Calculated properties

| compound | space group | method | remark | net magnetic moment μ [μB per atom] |
|---|---|---|---|---|
| MoFeO3 | P-1 | r2SCAN+U | the magnetic order is undecided | 0.00 |